[r2SCAN+rVV10] Si(111) whose outermost Si atoms each hold one H, reaction Si-H* + MoO2Cl2 → Si-MoO2Cl* + HCl (ligand exchange on a hydrogen-ended surface), 1.15 nm² simulation cell: length of the newly formed Mo-Si bond in the product = 2.55 Å